With r2SCAN+rVV10, we obtain for the etch step F2(g) → F (on a further Si) + F (on the site's neighbour Si), with the surface's Si-Si parted (the first reaction of F2 near the Si-Si chain bond of (*Si)(*SiF)2SiF) on F-terminated Si(110) (one F per surface Si atom) (cell area 1.25 nm²) (remark: so low a frequency is only rough) a TS imaginary frequency (lower bound) of 33 cm-1.
With r2SCAN+rVV10, we obtain for the reaction O-H* + SiH2Cl2 → O-SiH2Cl* + HCl (first ligand exchange) on bixbyite-phase In<sub>2</sub>O<sub>3</sub>(111) with a hydroxyl coverage of 3.4 bridging OH per nm² (cell area 1.78 nm²) (remark: the saddle covers only part of the step; so low a frequency is only rough) a TS imaginary frequency (lower bound) of 116 cm-1.
Calculations on the etch step (*O)3Si(OCH3) + HCl(g) → (*O)2SiCl(OCH3) + *OH (HCl breaking the Si-O back bond) on (101) α-cristobalite SiO<sub>2</sub> bearing 4.9 OCH<sub>3</sub> groups per nm² (cell area 1.63 nm²) with r2SCAN+rVV10 (remark: so low a frequency is only rough) yield a TS imaginary frequency (lower bound) of 44 cm-1.
With r2SCAN+rVV10, we obtain for the etch step ClF3(g) → ClF2 (near the surface, with no covalent bond to it) + F (on 1 Se), where the ClF2 is held as an anion (ClF3 breaking its Cl-F bond) on monolayer MoSe2 (cell area 1.51 nm²) (remark: so low a frequency is only rough) a TS imaginary frequency (lower bound) of 119 cm-1.
With r2SCAN+rVV10, we obtain for the etch step (*Ge)GeCl3 + *Si-Cl → *Ge-*Si + GeCl4(g), where the two that stay were already bonded before the step (GeCl4 leaving, with a neighbour's Cl; once the site has reacted with 2 HCl) on Si<sub>0.5</sub>Ge<sub>0.5</sub>(100)-(2×1):Cl (one Cl per dimer atom) (1.22 nm² cell, at the germanium atom that initially has bonds of 2.15, 2.15 and 2.16 Å to chlorine and 2.49 Å to germanium and loses the 2.49 Å bond) (remark: includes the strain of a crowded layer; one random arrangement of the alloy; so low a frequency is only rough) a TS imaginary frequency (lower bound) of 159 cm-1.
Calculations on the etch step (*Ge)2Ge(OH)2 + H2O(g) + NH3(g) → (*Ge)Ge(OH)3 + *GeH + NH3(g) (H2O breaking the Ge-Ge back bond, with NH3 as the proton's relay; once the site has reacted with 1 H2O) on H-terminated Ge(111) (one H per surface Ge atom) (cell area 1.25 nm²) with r2SCAN+rVV10 (remark: the saddle covers only a later part of the step) yield a TS imaginary frequency (lower bound) of 852 cm-1.